| Compound | Method | O adsorption energy at 1/4 ML coverage [eV] | E_ads(O) from 1/4 to 1/2 ML [eV] | Work function change at 1/4 ML [eV] | Surface-normal vibrational wavenumber of O at 1/4 ML [cm⁻¹] |
|---|---|---|---|---|---|
| oxygen on Hf(0001) at -2% strain | BEEF-vdW (VASP) | -5.76 | -5.62 | -0.12 | 429 |